With PBE+U, we obtain for Mn5O8 (space group C2/m) a calculated direct band gap of 0.58 eV.